With Boltzmann equation in the hybrid HSE06, we obtain for Al4CaO7 (C2/c, No. 15) a share of the lattice thermal conductivity that is tunnelling between modes at 300 K by the Boltzmann equation in HSE06 of 7.15 %, a ratio of the best direction's lattice thermal conductivity to the worst's at 300 K by the Boltzmann equation in HSE06 of 1.49, a lattice thermal conductivity in its worst direction at 300 K by the Boltzmann equation in HSE06 of 8.21 W/(m K), a mean width of the phonons, as a share of their frequency, at 300 K by the Boltzmann equation in HSE06 of 1.19 % and a mean lattice thermal conductivity in HSE06 at 300 K of 9.79 W/(m K).

Calculations on CrCoO4 (Cmcm, No. 63) with Boltzmann equation in the hybrid HSE06 yield a share of the lattice thermal conductivity that is tunnelling between modes at 300 K by the Boltzmann equation in HSE06 of 4.91 % and a mean width of the phonons, as a share of their frequency, at 300 K by the Boltzmann equation in HSE06 of 2.35 %.